{"compound": "SiO2", "space_group": "Cc, No. 9", "system": "(0 1 0)-oriented surface, 4.3 Å thick", "method": "non-SCC DFTB (tight binding)", "surface energy [J/m²]": 0.70, "expt.": "SiO2 (amorphous): mean surface energy 0.26 J/m² (296 K, total surface energy (enthalpy), heat of solution)"}
{"compound": "Mo2Co", "space_group": "I4/mcm", "system": "(101) surface, 5.5 Å film", "method": "DFT-PBE", "remark": "doubtful: it includes the strain energy of another functional's geometry", "surface energy [J/m²]": 3.07}